Ag2Cr2TiSe6 (P-31m), (10-10) surface, 16.3 Å film by HSE06 => calculated band gap 0.52 eV
Heusler Au2DyIn by PBEsol => lattice constant a 6.897 Å, density 13.59 g/cm³, mean distance to the nearest neighbour 2.987 Å, shortest distance between two atoms 2.987 Å; vs measured: a = 6.885 Å (Heusler type, 298 K, cubic cell doubled relative to CsCl cell)
Fe2Nb2O7 (C2/m), (010) surface, 8.1 Å film by PBEsol => largest spin moment on one atom 3.388 μB
hexagonal GaO3Y (P63cm), In_Ga defect, site fraction 1/6 by LDA => calculated widest gap near the Fermi level 2.805 eV, calculated gap between filled and empty levels 2.805 eV
N5V2W3 (Cm) by vdW-DF3-opt1 => density of states within about 0.4 eV of the Fermi level 0.515 states/eV per atom
Nb8Sc (I4/mmm) by r²SCAN+D3(BJ)+SOC => density of states within about 0.4 eV of the Fermi level 1.306 states/eV per atom
BaTeSe (Imm2), neutral Ba vacancy (next to 3 Se and 4 Te), 36-atom cell, from the pure elements by rev-vdW-DF2 (remark: doubtful: it includes the strain energy of another functional's geometry) => formation energy 5.04 eV
B13C2 (R-3m) by BEEF-vdW => density of states within about 0.4 eV of the Fermi level 0.224 states/eV per atom
TiNbMo (P3m1), (11-20) surface, 4.5 Å film by r²SCAN => work function 4.41 eV
Mg5Pd (P4/mmm), neutral Pd vacancy, 24-atom cell by r²SCAN+SOC => density of states within about 0.4 eV of the Fermi level 0.355 states/eV per atom
InPSr (1 1 0) (P4/nmm), 9.1 Å thick by HSE06 (remark: doubtful: it includes the strain energy of another functional's geometry) => surface energy 0.37 J/m2
Ag2O4SiZn (I-4) by PBEsol (remark: doubtful: the cell is unstable against strain in DFT) => elastic constant C11 120.9 GPa, elastic constant C12 148.7 GPa, elastic constant C13 106.3 GPa, elastic constant C33 128.1 GPa, elastic constant C44 -24.70 GPa